1. Fe₂Na₂OSe₂ [I4/mmm, no. 139]: GGA-PBEsol theoretical band gap Eg 0.00 eV